Computed values

Formula & Case & Functional & Remark & Result \\
\hline
bare Cu(111) vs. methylated amorphous SiO$_2$ standing in for SiOCH, σ(Si-CH$_3$) = 2.8 nm⁻², σ(OH) = 1.4 nm⁻² & initial uptake of bis(ethylcyclopentadienyl)ruthenium after the inhibitor pivalic acid (100 Pa; a layer with a one-molecule gap in each cell wherever it stays), precursor supplied at 10 Pa & transition-state theory on r2SCAN+rVV10 (no better than guessing on published processes) & this method missed its lab check on sticking probabilities; first steps on ideal surfaces, not a film's selectivity; one patch of a glass that a learned potential made; the limits are for a further step that takes 1 s or no time; the slab may have a lower form; this approach missed its lab check on selectivity; uptake on Cu(111) is rough; uptake on SiOCH may be too high & lower limit of log10 of the uptake rate on Cu(111) over that on SiOCH (150 °C) 10.1; upper limit of log10 of the uptake rate on Cu(111) over that on SiOCH (150 °C) 14.1 \\
In-Ga-Zn oxide (amorphous, 1:1:4 metal atomic ratio) & In atom (with a share of the trapped electrons; neighbours O at 2.13, 2.13 and 2.14 Å; nearest metal In at 2.76 Å; 3.46 Å from the defect) at interstitial H (charge -1; as a hydroxyl; nearest metals Zn at 2.4 Å, Zn at 2.4 Å, Ga at 3.1 Å, In at 3.4 Å and Ga at 3.4 Å) & LAK ΔSCF on r2SCAN geometries & not checked against measurements; a learned potential made the glass; metals trap two of the electrons, and in HSE06 such forms are almost never as stable as charge +1; without the cell's charged background, about 0.2 eV higher per unit of positive charge & core-level In 3d binding-energy shift (relative to its element's mean in the defect-free film) -0.29 eV \\
organosilicate glass (SiCOH) with CH3/Si = 1/3 (Si$_{30}$C$_{10}$O$_{55}$H$_{30}$ model) & one HF molecule, one amorphous cell, at the diffusion path's bottleneck, nearest atom 2.55 Å from its center in the gas-free matrix, minimum penetrant–matrix distance H–O 2.01 Å & PBE0-D3(BJ) on r2SCAN+rVV10 geometries & not checked against measurements; the glass is a bond-switching model; a lower path may be missing & barrier to permeation (highest point of the easiest path through the glass, relative to the free gas) -0.12 eV; barrier to diffusion (highest point of the easiest path through the glass, relative to the lowest site) 0.39 eV \\
surface reaction CH$_3$CH$_2$C_ads → CH$_3$CHC_ads + H_ads on NiSi(010) terminated by both Ni and Si atoms (axis convention b < a < c) & - & harmonic transition-state theory on optB88-vdW//rev-vdW-DF2 & the same calculation in rev-vdW-DF2 missed its lab check on barriers & log10 of the forward rate constant in s⁻¹ (200 °C) 7.0; log10 of the forward rate constant in s⁻¹ (300 °C) 8.0; log10 of the forward rate constant in s⁻¹ (400 °C) 8.7; log10 of the backward rate constant in s⁻¹ (300 °C, per site at unit coverages) 5.8 \\